Calculated properties

C on O's site in anatase TiO2 in I41/amd was studied in HSE (remark: this charge state isn't settled), where its d_min(C–O), q = +6 equals 1.26 Å, its C displacement from the ideal lattice site, charge state +6 equals 2.31 Å, its d_min(C–Ti), q = -2 equals 1.88 Å and its C displacement from the ideal lattice site, charge state -2 equals 0.07 Å.
Within r²SCAN-D4//ωB97X-D3(BJ), the gas-phase dissociative ionization e⁻ + Ti(allyl)Cl3 → Ti(allyl)Cl2 + Cl⁺ + 2 e⁻ (remark: not checked against measurements) is found to have a 0 K thermochemical limit for the reaction of 16.72 eV.
Within r²SCAN on r²SCAN+rVV10 geometries, a surface O atom (bonded to Si, and to Si of the adsorbate; 3.3 Å below the adsorbate-free surface's top heavy atom) beside the adsorbed product of the step O-H* + SiMe3(NMe2) → O-SiMe3* + HNMe2 on α-cristobalite SiO2(101) with 2.4 OSiMe3 and 2.4 OH per nm² (coverage 0.61 per nm²) (remark: one of several forms of this termination; the product may have lower forms) is found to have a ground-state Bader charge of O of -1.63 e and a Q_Bader of O (final state, incl. core-hole charge) of -0.91 e.
the gas-phase dissociative ionization e⁻ + dmap → (CH3)2NCH2C(O)CH3⁺ + H + 2 e⁻ (parent molecule: 1-dimethylamino-2-propoxyl radical) was studied in B2GP-PLYP-D3(BJ)//ωB97X-D3(BJ) (remark: not checked against measurements), where its 0 K thermochemical limit for the reaction equals 8.08 eV.
the gas-phase reaction HfCl4 + cyclo[OSiH2OSiH2OSiH2OSiH2] → Hf(OSiH2OSiH2OSiH2OSiH2Cl)Cl3 (second reactant: a molecular model of a siloxane ring of four Si; surface modeled: silica) was studied in PBE0-D3(BJ)//ωB97X-D3(BJ) (remark: not checked against measurements; another of the model's groups binds in the highest saddle, which may lie too low), where its enthalpic barrier at 298 K from infinitely separated reactants along the singlet reaction path equals 26.3 kJ/mol.
Within r²SCAN-D4//PBE0-D3(BJ), the gas-phase reaction MoO(OiPr)4 → MoO(OiPr)3 + OiPr (remark: not checked against measurements) is found to have a bond dissociation enthalpy, ΔH_298 of 290.1 kJ/mol.
Within r²SCAN, an O atom (bonded to 1 In, 1 Ga and 1 Zn; 2.75 Å from the defect) at an O vacancy holding one H (charge -1; as H on metal; the missing O was bonded to 1 In, 1 Ga and 1 Zn; nearest metals Ga at 1.8 Å, Zn at 2.1 Å, In at 2.3 Å, Zn at 2.9 Å and Zn at 3.2 Å) in amorphous InGaZnO4 of low density (5.24 g/cm³) (remark: such values missed their lab check; a learned potential made the glass; it may ionize in a larger cell; metals trap two of the electrons, and in HSE06 such forms are almost never as stable as charge +1) is found to have a ¹⁷O QCC (C_Q) of 5.00 MHz and an asymmetry ηQ of the quadrupole coupling tensor of 0.40.
Within r²SCAN+rVV10, anatase-phase TiO₂ with 2 Sc substituted for Ti and 1 O atom removed in a cell of 12 formula units (lowest in energy of the arrangements tried, cell shape and volume relaxed, space group P1) (remark: not checked against measurements) is found to have an average distance from Ti to its bonded neighbors of 1.919 Å, a length of the shortest bond to any titanium atom of 1.774 Å, an ECN of Ti of 5.4, a largest Ti displacement magnitude u_max from ideal positions of 0.32 Å, an average distance from Sc to its bonded neighbors of 2.078 Å and a length of the shortest bond to any scandium atom of 1.999 Å.
the β-Mo₂N(001) surface reaction NH₃(ad) + Cl(ad) → NH₂(ad) + HCl(ad) (Mo/N termination) was studied in harmonic transition-state theory on optB88-vdW//rev-vdW-DF2 (remark: the same calculation in rev-vdW-DF2 missed its lab check on barriers; the program warned about an electronic state), where its log10(kf/s⁻¹) at 200 °C, per site at unit coverages equals -5.4, its log10(kf/s⁻¹) at 300 °C, per site at unit coverages equals -2.4 and its log10(kf/s⁻¹) at 400 °C, per site at unit coverages equals -0.3.
Within PBEsol ΔSCF on r²SCAN+rVV10 geometries, a C atom (bonded to 3 H and C; one of 4 alike) of intact adsorbed SiH3(NiPr2) on bare Mo(110) (coverage 0.89 per nm²) (remark: not checked against measurements; at best metastable, as a reacted form is lower) is found to have a C 1s binding energy shift with respect to C bound to 3 H and another C in gaseous SiH₃(NiPr₂) (adsorbate-free surface's work function added) of -0.69 eV.
the decomposition of surface-bound H₂O to surface-bound OH and H on Ir(111) with 13.6 coadsorbed F atoms per nm² (A = 1.03 nm²) was studied in RPBE//rev-vdW-DF2, where its barrier height from the adsorbed reactant to the transition state equals 1.98 eV, its reverse barrier height, Eb,rev, from products at infinite separation on the surface equals 0.52 eV and its ΔΔE_TS (covered − clean, each vs. gas phase) equals -0.02 eV.
polar o-Hf₀.₅Zr₀.₅O₂ co-doped with cation-site Y (6.25%) and anion-site F (3.12%) (fully relaxed, single Hf₁₅Zr₁₅Y₂O₆₂F₂ SQS) was studied in r²SCAN+rVV10 (remark: not checked against measurements), where its direction-averaged optical permittivity equals 4.78.
the electron-impact fragmentation of SiCl(NCO) gas into the positive ion SiCl⁺ and the negative ion NCO⁻ was studied in ωB97M-V//ωB97X-D3(BJ) (remark: not checked against measurements), where its 0 K thermochemical limit for the reaction equals 8.41 eV.
Within RPBE//rev-vdW-DF2, Al(C₂H₅)₃* on Al/Sc-terminated Al₃Sc(111) precovered with 16.4 Al*/nm² (A = 1.16 nm²) (remark: the same calculation in rev-vdW-DF2 missed its lab check on clean surfaces; the surface itself rearranges; an adsorbed state may be short-lived) is found to have a binding energy to the surface (negative if bound) of -0.36 eV and an E_ads − E_ads(clean surface), positive if weaker of -0.31 eV.
the gas-phase reaction TeCl(OH) → TeCl + OH was studied in CCSD(T)//PBE0-D3(BJ) (remark: not checked against measurements; spin-orbit coupling is treated only roughly), where its bond dissociation enthalpy, ΔH_298 equals 264.1 kJ/mol.
Within r²SCAN+rVV10, an isolated slab with 12 metal-atom layers built from bulk ferroelectric Pca21 HfO₂ in the (101) orientation (polar axis along c, 3 H₂O adsorbed on each surface and 1 H⁺ transferred from the positive to the negative surface per 36 Å² cell) (remark: the same calculation in HSE06 missed its lab check; some molecules are loosely bound and turn easily; sensitive to the arrangement of H; the k-mesh can miss a band edge) is found to have an ionization energy from the bulk VBM at the positive polar surface of 6.97 eV and an ionisation potential from the bulk valence band maximum at the negatively polarised face of 5.78 eV.
Within ωB97M-V//ωB97X-D3(BJ), the gas-phase dissociative electron attachment e⁻ + GeMe2I → GeMe2⁻ + I (remark: not checked against measurements) is found to have a 0 K thermochemical limit for the reaction of 1.32 eV.
Within r²SCAN, TaN in P-6m2 (WC-type structure, under a constant hydrostatic tension of 2 GPa, in tension along [0001], other stresses relaxed, stress and strain counted from the hydrostatic state) (remark: past the first instability in r2SCAN) is found to have a lowest normal-mode frequency of a small supercell at tensile strain ε = 17.5% (centre-of-mass translations omitted, negative for an unstable mode) of -6.68 THz and a lowest normal-mode frequency of a small supercell at tensile strain ε = 27.5% (centre-of-mass translations omitted, negative for an unstable mode) of -14.28 THz.
Within r²SCAN ΔSCF on r²SCAN+rVV10 geometries, an N atom (bonded to 2 C and Hf, and to Al of the surface; one of 3 alike) of intact adsorbed Hf(NEtMe)4 on clean (0001)-oriented α-Al₂O₃ surface (adsorption density 0.73 nm⁻²) (remark: its lab check passed, but had no case like this) is found to have a N 1s core ionization energy (relative to the vacuum level of the surface with no adsorbate, calibrated using one experimental peak) of 403.44 eV.
Within RPBE on rescaled rev-vdW-DF2 geometries, Sb_Ir in IrSi(011) (Si-terminated, site depth 0.6 Å) (b < a < c setting, Sb relaxes off-site) (remark: the same calculation in rev-vdW-DF2 missed its lab check on pure metals; metastable, as the impurity lies lower away from the site; reference state: a whole plane shifted sideways, so it may depend on the slab's size; reference state: metastable, as a structure with a displaced host atom lies lower) is found to have a segregation energy ΔE_seg referenced to a like site 3.5 Å beneath the surface (negative values favour this site) of -2.22 eV.
Within r²SCAN+rVV10, AlN(10-10), with one NH2 on each top Al and one H on each top N, after adsorbing 6.5 HF per nm² (cell area 0.93 nm²) is found to have a back bonds broken per computational cell of 0.0.
the aqueous half-reaction [MoO3(OH)]⁻ + H2O + H⁺ + e⁻ ⇌ [MoO(OH)4]⁻ was studied in PBE0-D3(BJ)/SMD//B3LYP-D4 with no outer waters (remark: the same calculation in ωB97M-V/SMD missed its lab check; the method's mean absolute error on like measurements is 0.38 V), where its standard half-cell reduction potential versus SHE equals -0.24 V.
Within rev-vdW-DF2 on r²SCAN+rVV10 geometries, the reaction Si-N + NH3 → Si-NH2 + H-N of one molecule with one Si-N bond in Si₃N₄ (amorphous) (3-bond average, typical sites) (remark: the same calculation in r2SCAN+rVV10 missed its lab check on reaction energies; a learned potential made the glass; many such bonds gave no path; at some sites the attacked bond doesn't fully break) is found to have an energy change on reaction, starting from the free gas and the gas-free glass (negative when favoured) of 1.88 eV.
Within r²SCAN+rVV10, initially bare TiN(100), after adsorbing 11.2 O per nm² (0.71 nm² cell) (remark: a rebuilt layer, which a real surface needn't reach; the slab may be too thin) is found to have an initial mean Bader charge of surface Ti later bonded to 2 added O of 1.84 e, a final-state mean Bader charge of surface titanium bonded to 2 added O of 2.17 e, an avg. Ti-N back bond length, surface before modification, intact bonds, surface Ti with 2 added O of 2.117 Å and a mean bond distance from surface Ti carrying 2 added O to its back-bonded N neighbours, intact bonds, after modification of 1.909 Å.